[DFT (r2SCAN)] a regular Si-Si bond near the interface of SiO2 on relaxed Si0.25Ge0.75(001), 0.7 Å into the Si0.25Ge0.75 from interface 2, total charge 0, reaction: Si-Si + HF → Si-F + H-Si (remark: one path at one site in one model; an end point may not be fully relaxed; not checked against measurements): EIS − E(site⁰) − E(HF, gas) = -0.15 eV, apparent activation energy relative to the separated neutral site and gas-phase HF = 1.50 eV, energy of the reaction-path end point relative to the neutral site and HF at infinite separation = -0.26 eV